First-principles data

VFe<sub>6</sub>Ga [P4/mmm], substitutional Al impurity at the Ga site (Al<sub>Ga</sub>), 1 out of 4 by DFT-r2SCAN (remark: doubtful) => unit-cell edge length a 4.052 Å, lattice constant c 5.902 Å, ⟨d<sub>NN</sub>⟩ (dopant site, 8-fold coordination) 2.527 Å, ΔV<sub>atom</sub>/V<sub>atom</sub> -0.122 %